Relaxed structures from a DFT study of Ru(acac)3 adsorbed on amorphous HfO2 with 6.7 OH per nm²

They can include metastable forms and reference structures, such as a clean host or a free molecule. Learned potentials proposed many of the starting structures, and made any amorphous part.

A slab (C15H49Hf56O132Ru, net moment 1 μB), relaxed in r2SCAN+rVV10 with the first 98 atoms held:
253
Lattice="15.2472 0 0 -0.319 15.6743 0 0 0 37" pbc="T T F"
H 7.604 2.005 5
H -0.179 9.842 5
O 8.225 2.324 5.655
O 0.442 10.161 5.655
H 1.45 0.731 6.021
H 4.524 0.803 6.006
H 8.914 8.568 6.021
H 11.988 8.641 6.006
O 8.821 7.727 6.479
O 1.038 15.564 6.479
O 3.826 1.022 6.627
O 11.291 8.86 6.627
H 10.919 1.131 6.691
H 3.136 8.968 6.691
O 7.547 5.319 6.869
O -0.236 13.156 6.869
O 5.129 7.232 7.066
O 12.593 15.069 7.066
Hf 7.816 3.453 7.209
H 10.625 4.383 7.22
Hf 0.033 11.29 7.209
H 2.842 12.22 7.22
O 5.897 3.012 7.3
O 10.089 3.586 7.311
O 13.361 10.85 7.3
O 2.306 11.423 7.311
O 10.721 0.922 7.61
Hf 7.031 7.106 7.559
O 2.938 8.759 7.61
Hf 14.495 14.944 7.559
O 2.511 3.734 7.75
O 9.975 11.571 7.75
O 11.856 6.194 7.916
Hf 10.344 7.409 7.914
O 4.073 14.031 7.916
Hf 2.561 15.247 7.914
Hf 4.123 2.649 7.981
H 1.353 7.215 7.958
Hf 11.587 10.486 7.981
H 8.817 15.052 7.958
O 14.827 1.235 8.287
O 7.044 9.072 8.287
O 0.89 6.638 8.578
O 8.354 14.475 8.578
O 14.596 4.25 8.751
Hf 4.214 7.455 8.782
O 6.813 12.088 8.751
Hf 11.678 15.292 8.782
O 8.764 6.704 8.932
O 0.981 14.541 8.932
Hf 10.463 2.474 9.042
Hf 2.68 10.312 9.042
O 3.262 1.059 9.13
O 8.433 2.797 9.117
Hf 1.417 4.688 9.109
O 10.726 8.896 9.13
O 0.65 10.634 9.117
Hf 8.881 12.526 9.109
Hf 13.088 5.505 9.356
O 3.423 5.713 9.389
O 6.07 6.754 9.431
Hf 5.305 13.342 9.356
O 10.887 13.55 9.389
O 13.534 14.591 9.431
O 11.571 4.074 9.567
O 3.788 11.911 9.567
O 12.37 1.489 9.836
Hf 14.381 2.308 9.78
O 4.587 9.326 9.836
Hf 6.598 10.145 9.78
O 4.514 3.097 9.872
O 11.978 10.934 9.872
O 10.217 0.44 9.973
O 13.995 7.212 9.951
O 2.434 8.277 9.973
O 6.212 15.049 9.951
O 1.076 2.909 10.215
O 8.54 10.746 10.215
O 6.831 4.718 10.661
Hf 7.788 6.702 10.7
Hf 0.68 7.495 10.69
O 14.295 12.555 10.661
Hf 0.005 14.54 10.7
Hf 8.144 15.332 10.69
Hf 4.758 4.939 10.828
Hf 12.222 12.776 10.828
Hf 2.804 2.056 10.92
Hf 10.268 9.893 10.92
O 0.854 5.526 10.956
O 8.318 13.363 10.956
O 11.955 6.266 11.061
O 4.172 14.104 11.061
O 10.081 2.694 11.168
Hf 8.046 3.218 11.179
O 13.575 4.257 11.203
O 2.298 10.531 11.168
Hf 0.263 11.055 11.179
O 5.792 12.095 11.203
O 1.739 0.348 11.338
O 14.599 0.888 11.26
O 7.275 1.348 11.328
O 9.201 8.186 11.336
O 6.809 8.727 11.265
O 14.744 9.184 11.333
O 9.184 5.192 11.547
O 1.41 13.026 11.548
O 3.049 4.078 11.592
Hf 11.321 4.383 11.639
O 10.511 11.921 11.594
Hf 3.523 12.23 11.633
Hf 3.593 8.728 11.743
Hf 11.365 0.89 11.756
O 4.586 6.862 11.794
Hf 13.141 7.791 11.786
O 12.047 14.703 11.793
Hf 5.36 15.644 11.762
O 4.21 1.239 12.161
O 11.696 9.101 12.154
O 9.623 0.076 12.471
O 12.142 2.616 12.507
O 1.851 7.921 12.469
O 4.35 10.463 12.491
Hf 14.957 4.726 12.603
O 14.565 6.731 12.606
Hf 7.168 12.571 12.609
O 6.753 14.568 12.607
O 7.343 6.663 12.728
O 14.809 14.492 12.724
O 5.152 4.562 12.918
O 12.618 12.397 12.916
Hf 0.57 0.932 12.986
Hf 8.035 8.773 12.988
O 2.183 2.279 13.237
O 7.883 3.568 13.248
O 9.65 10.114 13.222
O 0.102 11.415 13.246
O 14.93 2.764 13.281
O 7.147 10.607 13.262
O 10.685 4.789 13.52
O 2.911 12.641 13.531
Hf 3.085 4.217 13.576
Hf 10.546 12.043 13.579
Hf 8.743 5.514 13.749
Hf 12.929 14.517 13.743
O 1.4 5.287 13.775
Hf 5.476 6.688 13.755
O 4.036 8.379 13.835
O 8.853 13.106 13.808
Hf 0.951 13.346 13.757
O 11.801 0.532 13.854
H 15.013 7.139 13.928
H 7.214 15.013 13.918
O 5.935 1.391 14.01
O 13.429 9.24 14.02
O 13.421 4.507 14.076
O 9.439 7.597 14.061
Hf 11.137 8.859 14.145
Hf 5.348 10.151 14.142
O 5.629 12.332 14.096
O 1.652 15.428 14.079
Hf 3.669 1.026 14.164
Hf 13.129 2.31 14.173
O 12.24 7.095 14.201
O 4.455 14.92 14.32
O 14.243 0.565 14.373
Hf 6.185 3.423 14.375
Hf 2.203 7.293 14.374
O 6.469 8.419 14.398
Hf 13.653 11.259 14.378
Hf 9.658 15.101 14.391
O 3.739 5.943 14.626
O 11.206 13.762 14.624
O 4.105 3.03 14.823
O 11.573 10.857 14.822
O 7.585 15.258 14.838
O 6.815 5.368 14.862
O 0.137 7.388 14.852
O 14.282 13.214 14.864
Hf 11.891 5.31 15.063
Hf 4.091 13.104 15.089
O 11.983 3.181 15.679
O 9.797 5.406 15.688
O 4.21 10.94 15.714
O 1.985 13.146 15.711
Hf 6.253 0.312 15.801
H 1.178 3.212 15.833
Hf 13.749 8.162 15.808
H 0.342 4.775 15.94
O 2.328 8.508 15.962
H 3.486 10.35 16
O 10.124 0.493 16.063
O 6.635 2.438 16.172
H 11.347 2.687 16.218
O 11.67 8.665 16.23
O 14.145 10.297 16.172
O 4.188 0.865 16.251
H 9.476 5.981 16.389
C 0.701 3.918 16.512
H 1.602 13.608 16.461
H 9.354 0.598 16.64
H 0.052 1.338 16.575
H 4.135 1.751 16.628
O 13.039 6.257 16.562
H 1.573 8.546 16.568
H 11.596 9.549 16.611
O 5.217 14.062 16.619
H 13.9 14.995 16.909
H 7.072 2.609 17.01
H 14.601 10.479 16.998
H 12.157 15.313 17.088
C 14.642 1.9 17.225
H 8.871 3.512 17.19
H 1.445 4.282 17.228
H 13.527 5.687 17.186
C 14.822 3.287 17.266
O 7.353 0.409 17.505
O 14.82 8.266 17.52
H 5.515 13.776 17.483
C 13.137 15.391 17.577
C 13.677 1.155 17.923
O 14.059 4.107 17.882
H 7.305 15.327 18.028
H 14.925 7.498 18.088
C 8.793 3.957 18.182
H 8.073 4.774 18.163
O 11.084 3.552 18.361
H 13.079 14.794 18.489
C 10.161 4.39 18.611
O 12.917 1.601 18.85
H 8.449 3.184 18.877
C 10.364 5.649 19.199
H 9.515 6.318 19.236
H 12.35 8.068 19.188
Ru 12.823 3.525 19.382
C 11.588 6.153 19.641
O 12.672 5.478 19.781
C 11.73 7.608 19.963
H 10.769 8.118 19.992
O 14.522 3.405 20.408
O 11.651 3.029 20.913
H 12.252 7.731 20.912
C 14.561 3.078 21.644
H 1.303 2.325 21.66
C 12.11 2.76 22.074
H 1.165 4.016 22.108
C 0.697 3.037 22.224
C 13.46 2.772 22.45
H 10.5 1.536 22.731
C 11.059 2.405 23.084
H 10.347 3.228 23.17
H 0.697 2.758 23.275
H 13.674 2.515 23.477
H 11.482 2.19 24.063

The free adsorbate (C15H21O6Ru, net moment 1 μB), relaxed in r2SCAN+rVV10:
43
C15H21O6Ru
Ru -1.012 -0.219 -0.886
C 0.953 0.275 2.778
C 0.17 0.621 1.546
O -0.111 -0.415 0.831
C -0.15 1.943 1.268
C -0.858 2.437 0.158
C -1.049 3.91 -0.002
O -1.357 1.721 -0.768
H 0.463 -0.539 3.314
H 1.066 1.132 3.437
H 1.943 -0.08 2.481
H 0.202 2.679 1.976
H -0.29 4.253 -0.71
H -0.925 4.445 0.937
H -2.031 4.113 -0.428
C 3.918 3.146 -1.255
C 2.649 2.315 -1.35
O 1.562 2.87 -1.469
C 2.851 0.881 -1.281
C 1.891 -0.081 -1.446
C 2.219 -1.534 -1.28
O 0.663 0.212 -1.798
H 4.578 2.924 -2.097
H 3.666 4.203 -1.259
H 4.471 2.9 -0.345
H 3.861 0.536 -1.095
H 1.891 -2.093 -2.158
H 1.664 -1.934 -0.428
H 3.285 -1.688 -1.121
C -4.47 -1.514 1.262
C -3.197 -1.617 0.477
O -2.799 -0.516 -0.038
C -2.564 -2.852 0.321
C -1.457 -3.095 -0.501
C -0.976 -4.499 -0.721
O -0.811 -2.203 -1.142
H -4.333 -0.8 2.077
H -4.782 -2.473 1.668
H -5.26 -1.118 0.622
H -3.021 -3.707 0.8
H -1.548 -5.225 -0.149
H -1.045 -4.742 -1.783
H 0.078 -4.567 -0.446
